Simulation summary

At the r2SCAN level, LaMgFeH5 [Imm2, orthorhombic] shows a ΔHf of -0.38 eV/atom. According to HSE06, BaRu2O5F2 [C2, monoclinic] has a ΔHf of -1.71 eV/atom.